{"compound": "diamond cubic silicon", "system": "Sc in an interstitial position (Sc_i), charge 0, spin 3/2, about Td symmetry, nucleus: Si with 4 Si at 2.35 Å, 9.73 Å from the atom with the most spin, mean of 12 alike", "method": "r2SCAN on HSE06 geometries", "remark": "the ground state is unsure; sensitive to the k-mesh", "local spin population from Voronoi analysis [electrons]": 0.003}
{"compound": "monoclinic hafnium dioxide", "system": "Ru in an interstitial position (Ru_i), charge +1, spin 1/2, about Ci symmetry, nucleus: Hf with 7 O at 2.07 to 2.26 Å and 1 Ru at 2.52 Å, 2.52 Å from the atom with the most spin, mean of 2 alike", "method": "DD-PBE0 on HSE06 geometries", "local spin population from Voronoi analysis [electrons]": -0.005}
{"compound": "4H-silicon carbide", "space_group": "P63mc", "system": "Ti in an interstitial position (Ti_i), 4H polytype, charge 0, spin 1, about Cs symmetry, nucleus: Ti with 6 C at 2.13 to 2.36 Å and 6 Si at 2.20 to 2.46 Å, part of the defect and with the most spin", "method": "PBEsol on HSE06 geometries", "remark": "the ground state is unsure", "local spin population from Voronoi analysis [electrons]": 0.859}